Formula; Space group; Case; Theory; Remark; Result
hydrogenated amorphous carbon (a-C:H) with 36% H (modelled as C96H54); -; reaction C-C + HBr → C-Br + H-C of one molecule with one C-C bond, lowest found in a search over such bonds; PBE0-D3(BJ) on r2SCAN+rVV10 geometries; "barely checked against measurements; the glass is a bond-switching model; probably about 0.2 eV too low, to judge by coupled cluster on molecules; the molecule may have easier ways to react"; TS energy (relative to the isolated molecule and bare glass) 0.35 eV
non-crystalline SnO₂; -; one N2 molecule, at one cell's bottleneck, in a ring of 6 Sn and 6 O atoms, centred 1.28 Å from the nearest atom of the undisturbed glass, closest contact N to O 2.17 Å, at the transition state; r2SCAN+rVV10; "a learned potential made the glass; bonds of the glass change; for the intact gas, which may also react with the glass; a lower path may be missing"; "harmonic vibrational frequency of the guest's highest mode with the glass atoms frozen 2360 1/cm; harmonic vibrational frequency of the guest's 2nd highest mode with the glass atoms frozen 430 1/cm; 3rd largest harmonic wavenumber of the guest species with the host immobilized 370 1/cm; 4th highest harmonic frequency of the guest (host atoms fixed) 350 1/cm; 5th highest harmonic frequency of the guest (host atoms fixed) 250 1/cm"
NbAl₃; I4/mmm; D0₂₂, [001] uniaxial compression, all other stress components zero; r²SCAN; -; "σ_true (compression positive) at compressive strain ε = 12% 33.9 GPa; σ_true (compression positive) at compressive strain ε = 14% 35.8 GPa; σ_true (compression positive) at compressive strain ε = 16% 34.9 GPa"
clean Ir(111); -; loss peak (mostly the symmetric B-F stretch of F bonded to B) in the infrared difference spectrum (after less before, reacting groups only, field normal to the surface, 20 cm-1 line width) of the step F* + BF2* → BF3 (earlier: BF3 dissociates at its bond to F), 1.0 nm² supercell; r2SCAN+rVV10; "such values missed their lab check in r2SCAN+rVV10; the product may have lower forms"; wave number (harmonic) 1105 1/cm
amorphous Ta₂O₅ with a surface OH density of 4.7 nm⁻²; -; "Zr atom (in C9H24N3Zr; bonded to 3 N, and to 2 O of the surface) of the adsorbed product of the step O-H* + Zr(NEtMe)4 → O-Zr(NEtMe)3* + HNEtMe, θ = 0.79 nm⁻²"; HSE06 ΔSCF on r2SCAN+rVV10 geometries; "its lab check passed, but had no case like this; one small patch, and a learned potential made the glass; the surface is metastable, as it has a lower form; its calibration, in a metal, may not carry over; the product may have lower forms; less sure for a transition metal in a compound"; Zr 3d5/2 BE (vs. E_vac of the adsorbate-free surface, one-point calibration to experiment) 185.34 eV
α-cristobalite SiO2(101) with 4.9 single silanols per nm²; -; band of the O-H stretch of hydrogen-bonded OH bonded to Hf and Si (one mode per cell) at the reacting site after the step O-H* + HfI4 → O-HfI3* + HI, 1.6 nm² cell; GGA-PBEsol; "such values missed their lab check in r2SCAN+rVV10; the product may have lower forms"; wave number (harmonic) 3183 1/cm
wurtzite AlN; P6₃mc; Ga–Y defect pair (Ga_Al–Y_Al), charge +1, spin 1/2, about C1 symmetry, nucleus: Ga with 4 N at 1.90 to 1.97 Å, part of the defect, 1.97 Å from the atom with the most spin; PBEsol on HSE06 geometries; -; "⁶⁹Ga quadrupolar coupling constant CQ 19.4 MHz; Voronoi atomic spin population ρ -0.001 electrons"
gaseous Fe(OAc)3; -; name: tris(acetato)iron; G0W0@ωB97X-D3(BJ)//ωB97X-D3(BJ); not checked against measurements; "negative of the energy of occupied level 13 relative to vacuum, counted from the highest, degenerate levels grouped 14.7 eV; negative of the energy of occupied level 14 relative to vacuum, counted from the highest, degenerate levels grouped 15.3 eV; negative of the energy of occupied level 15 relative to vacuum, counted from the highest, degenerate levels grouped 15.4 eV; negative of the energy of occupied level 16 relative to vacuum, counted from the highest, degenerate levels grouped 16.0 eV; negative of the energy of occupied level 17 relative to vacuum, counted from the highest, degenerate levels grouped 16.2 eV; negative of the energy of occupied level 18 relative to vacuum, counted from the highest, degenerate levels grouped 16.5 eV"
clean Si(100)-p(2×2) buckled-dimer surface after addition of 0.8 HBr per nm²; -; recoil ejection of SiBr from the surface, 17.86 eV of recoil energy imparted along the outward normal to the entire SiBr moiety, attached via 3 Si–Si bonds with its Si lying 2.09 Å beneath the topmost atom, 1.18 nm² simulation cell, 0 K, single run; r2SCAN molecular dynamics; -; "net rise of the SiBr over the first 74.77 fs 3.51 Å; net rise of the SiBr over the first 89.33 fs 4.07 Å; net rise of the SiBr over the first 102.41 fs 4.56 Å; net rise of the SiBr over the first 115.61 fs 5.04 Å"
gaseous Si(NSi2H6); -; name: (disilylamido)silicon; binary-encounter-Bethe (BEB) theory on G0W0 levels//ωB97X-D3(BJ); not checked against measurements; "total ionisation cross section σ_ion for 8 eV electrons 0.270 Å²; total ionisation cross section σ_ion for 10 eV electrons 0.759 Å²; total ionisation cross section σ_ion for 12 eV electrons 1.47 Å²; total ionisation cross section σ_ion for 15 eV electrons 3.48 Å²; total ionisation cross section σ_ion for 20 eV electrons 7.16 Å²; total ionisation cross section σ_ion for 30 eV electrons 11.8 Å²"
bare Rh(111); -; "reaction WF5* → WF4* + F* (further dissociation; following WF6 → WF5* + F*; the grafted W is bonded to three Rh of the surface), 0.99 nm² cell"; r2SCAN+rVV10; r2SCAN+rVV10's magnetism here may be an artefact; "ZPE correction to the barrier -0.01 eV; change in zero-point energy on reaction -0.01 eV"
bare Ru(0001); -; "band of the symmetric Ru-N stretch of N bonded to C and three Ru (mixed with the motion of the slab's own bonds; one mode per cell) at the reacting site after the step NMe2* → NMe* + CH3* (earlier: NMe2 is adsorbed alone), 1.0 nm² cell"; rev-vdW-DF2; "such values missed their lab check in r2SCAN+rVV10; the product may have lower forms"; wave number (harmonic) 411 1/cm
a parallel bilayer of GaSe-type AlS on PtS2 in AbC BccB stacking; -; sites lettered from the bottom, anions in capitals, strained to a common lattice; HSE06-D3(BJ) on r2SCAN+rVV10 geometries; "not checked against measurements; sensitive to the layer spacing, which this method didn't relax"; energy relative to AbC AbbA stacking 9.29 meV per unit cell
GaN(10-10) with all top-layer Ga and N atoms singly terminated by NH₂ and H, respectively; -; "etch step *Ga + *NH2 + HCl(g) → *Ga-Cl + NH3(g) (HCl turning NH2 into NH3; once the site has reacted with 1 HCl), 0.99 nm² supercell"; HSE06-D3(BJ)//r2SCAN+rVV10; "not checked against measurements; includes the relief of any strain from the step before; other bonds change too"; reaction energy ΔEr (free reactants → free products) -0.51 eV
interstitial H near the interface of SiO2 on Si0.75Ge0.25(110) strained to Si; -; 4.3 Å into the amorphous SiO2 from interface 1, bonded to 1 Si at charge +1, bonded to 1 Si at charge -1; r²SCAN; "one site in one model; shallow levels aren't counted; its rebonding leaves an atom further out short of a bond"; "most stable defect charge state with the Fermi energy at the valence-band maximum of Si₀.₇₅Ge₀.₂₅ 1 e; equilibrium charge state with EF at the conduction band edge of Si₀.₇₅Ge₀.₂₅ -1 e"
IrO2; P42/mnm; rutile-type structure, in tension along [001], other stresses relaxed; r²SCAN; run without spin, though a magnetic state lies lower at the highest stress; "lowest vibrational frequency of a small supercell strained 10% in tension (rigid translations removed, imaginary shown as negative) 2.74 THz; lowest vibrational frequency of a small supercell strained 12.5% in tension (rigid translations removed, imaginary shown as negative) 2.19 THz"
amorphous oxide with a metal composition of In:Ga:Zn = 2:3:1; -; "Ga atom (neighbours O at 1.84, 1.85 and 1.85 Å; H at 1.61 Å; nearest metal Ga at 3.08 Å; 1.61 Å from the defect) at an O vacancy holding two H (charge 0; as two H on metals; the missing O was bonded to 1 In and 2 Ga; nearest metals Ga at 1.8 Å, In at 2.2 Å, Ga at 2.4 Å, Ga at 3.4 Å and Ga at 3.8 Å)"; LAK on r2SCAN geometries; "such values missed their lab check; a learned potential made the glass"; "⁷¹Ga quadrupolar coupling constant C_Q 7.0 MHz; electric field gradient asymmetry parameter 0.41"
WSi₂; I4/mmm; C diffusing interstitially, highest saddle point along the three-dimensional migration path, C adjacent to 4 Si and 4 W; r²SCAN; -; "nearest C–Si separation 1.97 Å; nearest C–W separation 2.51 Å; C offset from the nearest ideal Si position 1.74 Å; carbon hopping distance 1.60 Å"
Cu₂O; Pn-3m; Cl–H defect pair (Cl_O–Hᵢ), defect charge of 0; r²SCAN; such values missed their lab check; "O 1s binding energy shift relative to defect-free bulk in the initial-state approximation (single atom 3.5 Å from the defect centre) -0.37 eV; O 1s binding energy shift relative to defect-free bulk in the initial-state approximation (single atom 3.8 Å from the defect centre) -0.31 eV; O 1s binding energy shift relative to defect-free bulk in the initial-state approximation (single atom 4.7 Å from the defect centre) -0.24 eV"
OH-terminated 4H-SiC(0001) (one OH per surface Si atom); -; "N atom (bonded to 2 C and Zr; accepting an H bond from O; one of 4 alike) of intact adsorbed Zr(NMe2)4, θ = 1.02 nm⁻²"; HSE06 ΔSCF on r2SCAN+rVV10 geometries; "not checked against measurements; an idealized termination; at best metastable, as a reacted form is lower"; change in N 1s binding energy from that of N bonded to 2 C and Zr in tetrakis(dimethylamino)zirconium vapour -0.18 eV
O-vacancy defect in an a-Ga-Zn-O film composition of Ga:Zn = 1:5 (atomic); -; averaged over sites; HISS; "a learned potential made the glass; not checked against measurements"; charge-state transition level (2+/0) under the CBM 0.60 eV
amorphous InGaZnO₄ surface with 6.9 OH groups per nm²; -; "band of the bend of OH bonded to Ga (the higher in wavenumber of 2 such; one mode per cell) at the reacting site before the step O-H* + MoO2Cl2 → O-MoO2Cl* + HCl, 1.2 nm² supercell"; r2SCAN+rVV10; "not checked against measurements; one small patch, and a learned potential made the glass"; IR intensity per cell with the field normal to the surface 19 km/mol
ferroelectric orthorhombic (Pca2_1) Hf₀.₅Zr₀.₅O₂(001) sandwiched between RuAl(110) electrodes under short-circuit conditions; -; 8 cation planes thick, ordered alloy, CsCl-type RuAl strained to fit the film, abrupt single-domain model, polarization counted from cubic fluorite, with 1 O added for each outermost cation at its top interface, polarized toward the top interface; PBEsol with a finer k-mesh on r2SCAN+rVV10 geometries; "not checked against measurements; includes any change in the interface's reconstruction"; oxidation energy of the stoichiometric interface (relative to O₂ at 0 K, uncorrected) -3.60 eV per O added
corundum (Al2O3); -; Bi replacing Al, net spin 0 μB at charge 0 and 1 μB at charge -1; HSE; -; "total mass-weighted distortion ΔQ (0/-1) 3.68 amu^½ Å; largest atomic displacement between the 0 and -1 charge states 0.23 Å"
surface decomposition of Al(CH₃)* to Al* + CH₃* on the mixed Al/Ru termination of RuAl(110); -; -; harmonic transition-state theory on RPBE//rev-vdW-DF2; -; "log10 kf(200 °C) in s⁻¹ -0.9; log10 kf(300 °C) in s⁻¹ 1.3; log10 kf(400 °C) in s⁻¹ 2.9; 300 °C reverse rate constant per site at unit coverages, log10(k/s⁻¹) 9.0"
β-Si₃N₄; -; Al–O defect pair (Al_Si–O_N), N site, CN = 3 (Si), d_avg = 1.73 Å, M = 0 μB (q = 0), 1 μB (q = -1); r²SCAN; "one charge is never the lowest (negative U); one vibration describes it poorly; from an extrapolated curve; such values missed their lab check"; Huang-Rhys parameter for charge state -1, from the relaxed geometry of charge state 0 59
Li on W's site in amorphous W39Si23N38; -; mean over sites; r²SCAN; "not checked against measurements; a learned potential made the glass"; substitution energy with bulk Li and bulk W as reference states -0.65 eV
antipolar orthorhombic (Pbca) ZrO2 with N on 3.12% of the anion sites and F on 3.12% of the anion sites; -; σ = 0, Zr₃₂O₆₀N₂F₂ supercell; LDA; not checked against measurements; energy difference from the polar Pca2_1 phase, E − E(Pca2_1) -14.0 meV per formula unit
interstitial H in a non-crystalline In-Ga-Sn mixed oxide (In:Ga:Sn = 4:1:1 by moles of metal); -; N = 155 atoms, sample 2; HISS + transition-state theory with r2SCAN prefactors; "a learned potential made the glass; the activation energy is too high, to judge by measurements on In-Ga-Zn oxides"; "base-10 logarithm of the defect diffusivity in cm²/s at 100 °C in the +1 charge state -18.2; base-10 logarithm of the defect diffusivity in cm²/s at 200 °C in the +1 charge state -14.8; base-10 logarithm of the defect diffusivity in cm²/s at 300 °C in the +1 charge state -12.6; base-10 logarithm of the defect diffusivity in cm²/s at 400 °C in the +1 charge state -11.0"
a Ga vacancy near the interface of pseudomorphic Al0.5Ga0.5N on GaN(0001); -; 3.5 Å into the Al0.5Ga0.5N from interface 2, the N face, (000-1), of GaN against Al0.5Ga0.5N, at a site bonded to 4 N; HISS; "one site in one model; shallow levels aren't counted; the defect moves or rebonds away from this site; a broken-symmetry spin state"; "most stable defect charge state with the Fermi energy at the valence-band maximum of GaN 4 e; equilibrium charge state with EF at the conduction band edge of GaN -3 e"
protolysis MoOCl₃ + (CH₃)₃CNH₂ → MoO((CH₃)₃CNH)Cl₂ + HCl (gas phase); -; -; transition-state theory with Eckart tunneling on PW6B95-D3(BJ)//ωB97X-D3(BJ); "the same calculation in ωB97M-V missed its lab check on rates; the pair may be trapped as a complex"; "log₁₀[k∞(100 °C)/(cm³ molec⁻¹ s⁻¹)] -19.2; log₁₀[k∞(200 °C)/(cm³ molec⁻¹ s⁻¹)] -18.5; log₁₀[k∞(300 °C)/(cm³ molec⁻¹ s⁻¹)] -18.0; log₁₀[k∞(400 °C)/(cm³ molec⁻¹ s⁻¹)] -17.6"
Ti₅Si₃; P6₃/mcm; Cr substitutional on Ti (Cr_Ti), most stable of the symmetry-inequivalent sites, chemical-potential limits from the pure elements or the onset of spontaneous vacancies, other compounds neglected; PBEsol on r2SCAN geometries; not checked against measurements; "heat of solution of bulk chromium at the Ti-rich limit 0.44 eV; heat of solution of bulk chromium at the Si-rich limit -0.90 eV"